Calculated properties

## rhombohedral calcium cadmium hafnium oxide (CaCdHf2O6) in #146
r2SCAN results
density: 7.55 g/cm^3
formation energy with respect to competing phases: 25 meV atom⁻¹
crystal binding energy relative to isolated atoms: 6.50 eV/atom